First-principles data

K2Te (space group Fm-3m), Ba on K's site, in the growth that favours it most
functional: r2SCAN+rVV10 with HSE06 band edges
energy of formation for net charge +1 with the electron chemical potential at the VBM: -1.98 eV
energy of formation for net charge 0 with the electron chemical potential at the VBM: 0.88 eV

GdNiZn (space group P-62m), (11-21) face, top layer NiZn, then Gd and, on the other side, top layer 2 Ni, then 2 Gd
functional: r2SCAN
average surface energy: 1.21 J/m2
directionally averaged mean tensile surface stress f: 0.9 N/m

Al2MoO6 (space group P42/mnm), (100) face, top layer 3 O, then Al2Mo, from the bulk band edges
functional: HSE06
IP: 8.99 eV

4H-SiC (space group P63mc), complex formed by Al incorporated on the Si sublattice and a C antisite on the Si site
functional: HSE06
total magnetic moment in charge state 0: 1 Bohr magnetons
total magnetic moment in charge state -1: 0 Bohr magnetons

rutile TiO2, vacancy-mediated F diffusion on the O sublattice, 3+ charge state
functional: CCSD(T) embedded in RPA+
remark: The guest and the vacancy have formal charges of one sign, so they may repel, and be kept together only by the definition; this method missed its lab check
migration barrier in all three dimensions: 1.39 eV

Sr3In11 (space group Immm), (011) surface, ending in half a plane of In over In and Sr
functional: r2SCAN
surface energy γ: 0.54 J/m2

Sr2Zr3O8 (space group C2/m), N incorporated on the O sublattice, site 4i at 0.1 0 0.41
functional: r2SCAN with HSE06 band edges
remark: further charges may be stable
number of unpaired electrons per defect of charge +3: 0.00
number of unpaired electrons per defect of charge +2: 1
number of unpaired electrons per defect of charge 0: 1
number of unpaired electrons per defect of charge -1: 0.00

AcSbOSe2 (space group P4/nmm)
functional: HSE06
calculated energy band gap of an isolated layer: 0.37 eV

CuC2NH2Br (space group P-1), (11-1) face, top layer Cu, then NH, from the bulk band edges
functional: HSE06
IP: 5.73 eV

La4Cu3MoO12 (space group P21/m), (100) face, top layer O, then Cu, MoO4 and 2 O
functional: r2SCAN
site-projected magnetic moment of the outermost Cu atoms: 0.59 Bohr magnetons

ZnSeO3 (space group Pnma), vacant O site, site 8d at 0.19 0.08 0.37, in the growth that favours it most
functional: r2SCAN with HSE06 band edges
remark: further charges may be stable
defect formation enthalpy with the Fermi energy at midgap: 1.50 eV

monoclinic HfO2 (space group P21/c), N on O's site next to Nb on Hf's site
functional: HSE06
remark: the host may rearrange around N_O–Nb_Hf(+4)
(4+/5+) CTL above the VBM: 0.90 eV
(4+/5+) CTL below the CBM: 4.79 eV
(3+/4+) CTL above the VBM: 1.22 eV
(3+/4+) CTL below the CBM: 4.46 eV